First-principles data

| Compound | Symmetry | Functional | Computed band gap [eV] |
|---|---|---|---|
| Li5AsS4Br2 | Amm2 | HSE06 | 3.22 |
| orthorhombic La₂Zn₃Si (lanthanum zinc silicide) | Fmmm | r2SCAN | 0.00 |